{"formula": "Ti₂PbC", "sg": "P6₃/mmc", "case": "DFT-r2SCAN optimised crystal structure", "xc": "r²SCAN", "ballistic conductance per area (across the (0001) plane) [×10¹⁵ S/m²]": 0.284, "ballistic conductance per area (across the (10-10) plane) [×10¹⁵ S/m²]": 0.694, "ballistic conductance per area (across the (11-20) plane) [×10¹⁵ S/m²]": 0.690, "ballistic conductance per area (across the (10-11) plane) [×10¹⁵ S/m²]": 0.688}
{"formula": "gaseous IrH2F2", "case": "name: difluorodihydridoiridium", "xc": "binary-encounter-Bethe (BEB) theory on Hartree-Fock orbitals with an ωB97M-V threshold", "remark": "not checked against measurements; Hartree-Fock's electronic state may differ from DFT's", "total electron-impact ionization cross section at 100 eV [Å²]": 7.52, "total electron-impact ionization cross section at 200 eV [Å²]": 6.65, "total electron-impact ionization cross section at 500 eV [Å²]": 4.28, "total electron-impact ionization cross section at 1000 eV [Å²]": 2.69}
{"formula": "amorphous In-Ga-Zn-O (In:Ga:Zn = 3:1:2)", "case": "O atom (neighbours Zn at 1.90 Å (which has 4 O), In at 2.15 Å (5 O), In at 2.17 Å (6 O), In at 2.35 Å (6 O)), sample 3, generated by quenching, no defect introduced, smeared by 1 eV, energy axis anchored to the peak position measured for ZnO", "xc": "r2SCAN with half a core hole", "remark": "such values missed their lab check; a learned potential made the glass", "onset of the O K-edge absorption (where the cross-section reaches 0.25 Mb) [eV]": 531.94, "centroid of the O K-edge absorption (over 528 to 548 eV) [eV]": 538.30, "peak energy of the O K-edge absorption (1st of 2 peaks) [eV]": 533.8, "peak energy of the O K-edge absorption (2nd of 2 peaks) [eV]": 538.2}
{"formula": "wurtzite ZnO alloyed with Mg at 50% of the cation sites", "case": "(0001) thin film under +1% biaxial strain, one quasirandom Zn₂₄Mg₂₄O₄₈ supercell", "xc": "PBEsol", "remark": "not checked against measurements", "static permittivity perpendicular to c (at fixed strain)": 7.41, "static permittivity along c (at fixed strain)": 8.80}
{"formula": "CH₃C(CH₃)NH adspecies on the Si termination of TaSi₂(10-12)", "xc": "optB88-vdW//rev-vdW-DF2", "remark": "the same calculation in rev-vdW-DF2 missed its lab check", "adsorption energy (negative if bound) [eV]": -1.79, "formation energy (against CH4(g), NH3(g) and H2(g)) [eV]": 1.30}
{"formula": "bare Ru(0001) surface", "case": "C atom (in CH3Al; bonded to 3 H and Al) of reacted AlMe3 (split into CH3Al (on Ru) and 2 × CH3 (on Ru)), 0.99 nm⁻² coverage", "xc": "r2SCAN ΔSCF on r2SCAN+rVV10 geometries", "remark": "not checked against measurements; other products may be lower", "core-level C 1s binding-energy shift (relative to C bonded to 3 H and Al in gaseous AlMe3, after adding the adsorbate-free surface's work function) [eV]": -0.91, "initial-state part of the C 1s shift (relative to C bonded to 3 H and Al in gaseous AlMe3, after adding the adsorbate-free surface's work function) [eV]": 1.14, "final-state (screening) part of the C 1s shift (relative to C bonded to 3 H and Al in gaseous AlMe3, after adding the adsorbate-free surface's work function) [eV]": -2.05}
{"formula": "β-Ga₂O₃", "sg": "C2/m", "case": "fluorine incorporated on the oxygen sublattice paired with an oxygen vacancy (F_O–V_O), charge +1, on the O site with 3 Ga at 1.84 to 1.94 Å, atom: F with 3 Ga at 2.05 to 2.12 Å and 1 O at 2.62 Å, part of the defect", "xc": "PBEsol ΔSCF on r2SCAN geometries", "remark": "such values missed their lab check, which had only other elements", "core-level F 1s binding-energy shift (relative to F on O's site at charge +1) [eV]": -0.53}
{"formula": "amorphous In-Ga-Zn oxide (In:Ga:Zn = 1:4:1)", "case": "O atom (neighbours Ga at 1.84 Å (which has 4 O), Ga at 1.89 Å (3 O), In at 2.13 Å (6 O); 3.03 Å from the defect) at an O vacancy (charge +1; the missing O was bonded to 1 In and 2 Ga; nearest metals Ga at 1.8 Å, Ga at 2.0 Å, In at 3.1 Å, Ga at 3.2 Å and Zn at 3.3 Å)", "xc": "LAK on r2SCAN geometries", "remark": "not checked against measurements; a learned potential made the glass; this form is never the stable one in HSE06", "isotropic ¹⁷O hyperfine coupling [MHz]": -67.7, "principal ¹⁷O hyperfine value (smallest in size) [MHz]": -55.5, "principal ¹⁷O hyperfine value (middle in size) [MHz]": -55.7, "principal ¹⁷O hyperfine value (largest in size) [MHz]": -92.1}
{"formula": "CoSi2", "sg": "Fm-3m", "case": "(311) surface, fluorite-type structure, 16.0 Å slab, relaxed in the 1×1 cell, cut between atomic planes 0.40 Å apart, with Co outermost on one side and Si on the other, on the side cut with Co outermost, for the Si atom 0.45 Å below the outermost atom", "xc": "r²SCAN", "remark": "may be of another magnetic state; r2SCAN probably overstates the clean faces' magnetism", "outward displacement from the bulk site [Å]": 0.38, "lateral displacement from the bulk site [Å]": 0.09, "Bader charge [e]": 0.19, "shortest Si-Co distance [Å]": 2.437}
{"formula": "HfO₂ with the monoclinic P21/c structure, La acceptors on 6.25% of the cation sublattice, O-site vacancies (1.56%) providing charge compensation", "case": "in-plane lattice fixed to the polar phase's (001) plane at +2% biaxial strain, most stable orientation of this phase, one Hf₃₀La₂O₆₃ special quasirandom structure", "xc": "r2SCAN+rVV10", "mean Born effective charge of La [e]": 4.30, "mean Born effective charge of Hf [e]": 5.12, "mean Born effective charge of O [e]": -2.57}
{"formula": "a-GaZnO (Ga:Zn = 1:1)", "case": "Ga atom (bonded to 4 O; 2.66 Å from the defect) at an O vacancy (charge 0; the missing O was bonded to 3 Ga; nearest metals Ga at 1.5 Å, Ga at 1.7 Å, Ga at 2.7 Å, Zn at 3.1 Å and Zn at 3.2 Å)", "xc": "r²SCAN", "remark": "not checked against measurements; a learned potential made the glass; with the core hole its sign may differ", "initial-state Ga 1s binding-energy shift (relative to its element's mean in the defect-free film) [eV]": 0.00, "initial-state Ga 1s binding-energy shift (relative to the same atom without the defect) [eV]": -0.18}
{"formula": "gas-phase atomization of CoH to Co + H", "xc": "CCSD(T)//ωB97X-D3(BJ)", "remark": "not checked against measurements; spin-contaminated", "bond dissociation energy at 0 K [eV]": 2.70}
{"formula": "H-covered Si(001)-2×1, strained by +3.0% in its plane", "case": "neutral Al atom on Si's site, in-plane supercell area 2.51 nm²", "xc": "r2SCAN+rVV10", "remark": "this method missed its lab check", "segregation energy from the ninth atomic layer to the sixth atomic layer (negative if favourable) [eV]": -0.01, "segregation energy from the ninth atomic layer to the top atomic layer, with that site's H gone to the gas as ½ H2 (negative if favourable) [eV]": -0.15}
{"formula": "the gas-phase dissociative electron attachment e⁻ + ReH → Re + H⁻", "xc": "ωB97M-V//ωB97X-D3(BJ)", "remark": "not checked against measurements", "thermochemical threshold energy at 0 K [eV]": 1.34}
{"formula": "amorphous InGaZnO₄", "case": "O atom (bonded to 2 In and 1 Ga; 2.78 Å from the defect) at an O vacancy holding two H (charge 0; as two H on metals; the missing O was bonded to 3 In and 1 Zn; nearest metals In at 2.1 Å, In at 2.3 Å, Zn at 2.3 Å, In at 2.4 Å and Zn at 2.9 Å)", "xc": "r²SCAN", "remark": "not checked against measurements; a learned potential made the glass; includes a lasting rearrangement of the glass; with the core hole its sign may differ", "initial-state O 1s binding-energy shift (relative to its element's mean in the defect-free film) [eV]": 0.10, "initial-state O 1s binding-energy shift (relative to the same atom without the defect) [eV]": 0.28}
{"formula": "MoO2Cl2 adsorbed on bare Si0.5Ge0.5(100), with buckled dimers (p(2×2))", "case": "coverage 0.82 per nm², reacted: split into MoO2Cl (on Ge and Si) and Cl (on Si), 1 Mo-Cl bond opened", "xc": "RPBE-D3//r2SCAN+rVV10", "remark": "the same calculation in r2SCAN+rVV10 missed its lab check; one random arrangement of the alloy; other products may be lower", "reactive adsorption energy from the gas (negative if exothermic) [eV]": -2.55}
{"formula": "amorphous HfO2 with 6.7 OH per nm²", "case": "reaction butanal → butanal* (bound by its C and its O), 1.19 nm² cell", "xc": "rev-vdW-DF2//r2SCAN+rVV10", "remark": "not checked against measurements; one patch of a glass that a learned potential made", "reaction energy (from the separated reactants to the adsorbed products) [eV]": -0.67}
{"formula": "gas-phase reaction MoOCl4 + B(OH)(OSiH3)2 → MoO(OB(OSiH3)2)Cl3 + HCl", "case": "second reactant: a molecular model of boron's hydroxyl; surface modeled: silica", "xc": "ωB97M-V//ωB97X-D3(BJ)", "Eckart tunneling factor at the highest transition state (100 °C)": 1.6, "Eckart tunneling factor at the highest transition state (200 °C)": 1.3, "Eckart tunneling factor at the highest transition state (300 °C)": 1.2, "Eckart tunneling factor at the highest transition state (400 °C)": 1.2}
{"formula": "gas-phase reaction SnH3(NiPr2) → SnH3(NHiPr) + propene", "xc": "transition-state theory on ωB97M-V//PBE0-D3(BJ)", "remark": "not checked against measurements", "log10 of the high-pressure rate constant in s⁻¹ (200 °C)": -15.4, "log10 of the high-pressure rate constant in s⁻¹ (300 °C)": -10.3, "log10 of the high-pressure rate constant in s⁻¹ (400 °C)": -6.7}
{"formula": "Ru/a-Ta₂N/Ru junction with an approximately 10 Å film of melt-quenched Ta₂N between hcp Ru(0001) slabs", "case": "most stable of 3 small samples, stacking sequence given bottom to top, close-packed rows aligned", "xc": "r²SCAN", "remark": "a learned potential made the glass; the film is partly ordered", "mean Bader charge of the interlayer's N atoms [e]": -1.73, "mean Bader charge of the interlayer's Ta atoms [e]": 1.05}
{"formula": "the aqueous cleavage of the Si-H bond of Si(SiH3)(OH)2-H (a cluster model of silicon) by HF", "case": "3 further explicit waters, etchant at 1 mol/L, an alternative to the lowest path found, associative path", "xc": "DLPNO-CCSD(T)/CBS//B3LYP-D4 plus ωB97M-V/SMD solvation", "remark": "this method missed its lab check", "Gibbs energy barrier at 25 °C (largest rise from the reactants or any minimum reached first) [kJ/mol]": 76.3}
{"formula": "O-O dimer formed by self-trapped holes (peroxide, defect charge +2) in an amorphous oxide with cation ratio In:Ga:Zn = 2:1:3", "case": "Fermi level at the conduction band minimum, against the perfect film", "xc": "r²SCAN", "remark": "a learned potential made the glass; not checked against measurements, and a related check on crystals missed", "standard deviation over sites at the top of the valence band of the formation energy (charge +2) [eV]": 0.26}
{"formula": "diamond cubic Si", "case": "nickel on a lattice site (Ni_Si), total magnetic moment 0 μB for q = 0 and 1 μB for q = -1", "xc": "DD-r2SCAN", "remark": "the spin is unsure; the carrier changes its orbital on the way; from an extrapolated curve; such barriers missed their lab check, and real ones can be far lower", "classical capture barrier from the configuration-coordinate curves (electron capture at charge 0) [eV]": 0.31}
{"formula": "β-ZrF₄ (100) facet", "case": "reaction Zr* + 4 F* + CH3OH(g) → Zr vacancy + ZrF3(OCH3)(g) + HF(g) at a top Zr atom (originally bonded to 6 F), 1.54 nm² slab cell", "xc": "rev-vdW-DF2//r2SCAN+rVV10", "remark": "r2SCAN+rVV10 missed its lab check on which materials etch", "overall reaction energy per atom removed [eV]": 2.91}